Simulation summary

DFT-r2SCAN gives SrAlIrO6 (P312) a plasma frequency ω_p of 0.38 eV, a square root of the mean-square Fermi velocity of 0.65 ×10⁵ m/s, a ρ_0λ product of 253 ×10⁻¹⁶ Ω m², a smallest intraband plasma frequency of 0.31 eV, a highest plasma frequency ω_p in any direction of 0.41 eV and a ρ_0λ along the best axis of 236 ×10⁻¹⁶ Ω m².

DFT-r2SCAN predicts that C4 Pd1 Ti6 (#63) has a stiffness matrix element C44 of 100 GPa, a stiffness matrix element C55 of 120 GPa and a stiffness matrix element C66 of 148 GPa.

DFT-r2SCAN predicts that Sb1 Sc6 Sn2 (#189) has a reflectivity for light of wavelength 450 nm of 44 %, a reflectivity for light of wavelength 550 nm of 43 %, a reflectivity for light of wavelength 633 nm of 47 % and a reflectivity for light of wavelength 650 nm of 47 %.

DFT-r2SCAN predicts that Ag4 Au5 Zn1 (#123) has an interband contribution to ε_2 at 3 eV of 5.4 and an interband contribution to ε_2 at 5 eV of 4.3.